## Ge9C (R3m), Al_Ge defect (site 8 of 9), site fraction 1/36
DFT-r2SCAN results
lattice constant a: 3.876 Å
lattice constant c: 47.73 Å
mean distance from the doped site to its nearest neighbour: 1.965 Å
change in volume per atom: -0.025 %

## SrCaMgP2 (Cmc2_1)
DFT-PBEsol results
formation energy: -1.09 eV per atom

## KNaCdSnS4 (I-4), Au_Cd defect, site fraction 1/4
MACE-MPA-0 (machine-learned potential) results
substitution energy: 1.47 eV

## PdNiSn4 (P4/mmm), (101) surface, 3.7 Å film
DFT-PBEsol results
theoretical band gap: 0.00 eV